Calculated properties

* ScHfInN (scandium hafnium indium nitride) (P-3m1, #164): DFT-PBEsol shear modulus 79 GPa, E-modulus 196 GPa
* Mg$_{2}$HfB$_{6}$ (magnesium hafnium boride) (Cmmm, #65): DFT-PBEsol shear modulus 167 GPa, E-modulus 387 GPa
* AlCr$_{3}$RhO$_{12}$ (aluminum chromium rhodium oxide) (R-3, #148): r2SCAN+U shear modulus 34 GPa, E-modulus 78 GPa
* MgHfO$_{2}$ (magnesium hafnium oxide) (P6$_{3}$/mmc, #194): DFT-PBEsol shear modulus 143 GPa, E-modulus 343 GPa
* ZnHf$_{2}$Zr$_{3}$Ta$_{2}$O$_{16}$ (P-1, #2): DFT (r2SCAN) shear modulus 102 GPa, E-modulus 263 GPa
* RbAu3S2 (P-3m1): DFT (r2SCAN) shear modulus 5 GPa, E-modulus 13 GPa
* MgHfTaN$_{3}$ (magnesium hafnium tantalum nitride) (P-6m2, #187): DFT (r2SCAN) shear modulus 158 GPa, E-modulus 388 GPa
* LaMnSbO (P4/nmm): DFT (r2SCAN) shear modulus 37 GPa, E-modulus 92 GPa
* Cs6Ta5ReOCl4F30 (P1): r2SCAN+rVV10 shear modulus 5 GPa, E-modulus 14 GPa
* ordered K$_{1.5}$Na$_{1.5}$ScIn$_{2}$O$_{6}$ (P-3m1, #164): DFT (r2SCAN) shear modulus 63 GPa, E-modulus 158 GPa
* ZrPdSb (zirconium palladium antimonide) (Pnma, #62): DFT (r2SCAN) shear modulus 34 GPa, E-modulus 95 GPa
* KSc$_{2}$InS$_{4}$ (potassium scandium indium sulfide) (P2/m, #10): DFT (r2SCAN) shear modulus 34 GPa, E-modulus 83 GPa